Simulation summary

Q: What does PBEsol give for Hg3Be2S4Se (Imm2, #44)?
A: The formation energy from the elements is -0.44 eV per atom.